Computed values

AgZnGaTe3 in Cm
functional: DFT-r2SCAN
density: 5.77 g/cm³
energy above competing phases: 17 meV/atom
cohesive energy: 2.73 eV/atom